{"formula": "Mo₃Al", "sg": "Pm3̄n, no. 223", "case": "Y impurity, chemical potentials bounded by the elemental phases or spontaneous vacancy formation, competing compounds not considered", "xc": "optB86b-vdW on r²SCAN geometries", "remark": "the same calculation in r2SCAN missed its lab check", "Q (V_Mo mechanism, equilibrium, Mo-rich, from the most stable site) [eV]": 6.02, "equilibrium activation energy for diffusion by the Mo vacancy mechanism, relative to its most stable site (Al-rich limit) [eV]": 5.72}